r2SCAN predicts that Zr on Hf's site next to interstitial N in monoclinic HfO2 (P21/c) (charge +1) (remark: such values missed their lab check, which had only other elements) has a Hf 4f XPS binding energy shift from the pristine host (initial-state approximation, one atom 3.1 Å away from the defect center) of 0.40 eV, a Hf 4f XPS binding energy shift from the pristine host (initial-state approximation, one atom 3.3 Å away from the defect center) of 0.39 eV, a Hf 4f XPS binding energy shift from the pristine host (initial-state approximation, one atom 3.4 Å away from the defect center) of 0.40 eV and a Hf 4f XPS binding energy shift from the pristine host (initial-state approximation, one atom 3.5 Å away from the defect center) of 0.19 eV.